Calculations on ordered Ga0.8Al0.2P0.4As0.6 (I-4m2) with r²SCAN yield an average volume per atom of 21.7 Å3/atom.